We ran transition-state theory with Eckart tunneling on r²SCAN-D4//ωB97X-D3(BJ) on the gas-phase oxidative addition Ir(acac)(CO) + CH4 → IrH(acac)(CH3)(CO) (acac: acetylacetonate) (remark: the same calculation in ωB97M-V missed its lab check on rates; in ωB97M-V at 300 °C it's limited by collisions, so only an upper bound; overstated, as the saddle lies below the reactants; may be far slower at low pressure) and found that its log₁₀[k∞(100 °C)/(cm³ molec⁻¹ s⁻¹)] is -9.2, its log₁₀[k∞(200 °C)/(cm³ molec⁻¹ s⁻¹)] is -9.2, its log₁₀[k∞(300 °C)/(cm³ molec⁻¹ s⁻¹)] is -9.2 and its log₁₀[k∞(400 °C)/(cm³ molec⁻¹ s⁻¹)] is -9.1.
We ran transition-state theory on RPBE//r²SCAN+rVV10 on the reaction Si3H8(g) → SiH(SiH3)2* + H* (dissociative adsorption) at the two atoms of the upper terrace's last dimer (bare Si and bare Si) on H-covered Si(001)-(2×1) with rebonded SB step edges, apart from the reacting sites (periodic surface cell, 4.73 nm²) (remark: r2SCAN+rVV10 missed its lab check on barriers) and found that its log10 of the gas-surface reaction rate in s⁻¹ per free site at a reactant gas pressure of 1 Torr and 400 °C is -1.8, its log10 of the gas-surface reaction rate in s⁻¹ per free site at a reactant gas pressure of 1 Torr and 600 °C is -1.2, its log10 of the gas-surface reaction rate in s⁻¹ per free site at a reactant gas pressure of 1 Torr and 800 °C is -0.8 and its log10 of the gas-surface reaction rate in s⁻¹ per free site at a reactant gas pressure of 1 Torr and 1000 °C is -0.5.
We ran HSE06 at r²SCAN's lattice on Si_Hf in m-hafnium dioxide (charge +1, C1 symmetry, atom: the defect's Si, with 5 O as neighbours) and found that its largest wavenumber from the one-atom partial Hessian (rest of the lattice frozen) is 537 cm⁻¹.
When an In atom (bonded to 6 O; 3.88 Å from the defect) at interstitial H (charge -1; as H on metal; nearest metals In at 2.0 Å, In at 2.0 Å, Zn at 2.8 Å, In at 2.9 Å and In at 3.8 Å) in amorphous In-Zn oxide (In:Zn = 1:1) is calculated with HSE06 on r²SCAN geometries (remark: such values missed their lab check, which had only other elements; a learned potential made the glass; usually not the lowest form at this charge), the C_Q (e²qQ/h) of ¹¹⁵In is -190 MHz.